Computed values

At the one-shot HSE06 on r2SCAN+rVV10 orbitals and geometries level, a free-standing HfO₂ slab (parent phase: polar orthorhombic Pca21, orientation: (001), cation layers: 6) (polar axis ∥ c, 1 × (O → N at the P+ surface, O → F at the P− surface)/26 Å²) (remark: this method missed its lab check; the k-mesh can miss a band edge) shows an ionisation energy (from the bulk band edge, polarization's positive face) of 8.18 eV and an ionisation energy (from the bulk band edge, polarization's negative face) of 8.51 eV.